DFT results

| crystal | space group | case | method | remark | A_iso(¹⁷⁷Hf) [MHz] | ¹⁷⁷Hf anisotropic hyperfine parameter b (A∥ = a + 2b) [MHz] |
|---|---|---|---|---|---|---|
| o-HfO2 | Pca21, No. 29 | (Ta_Hf + Mg_Hf) complex, charge -2, spin 1/2, about C1 symmetry, nucleus: Hf with 7 O at 2.05 to 2.25 Å, 3.56 Å from the atom with the most spin | PBEsol on HSE06 geometries | hardly checked against measurements for such a metal; the electron may be partly the host's own; the isotropic part lacks core polarization | 7.52 | -0.26 |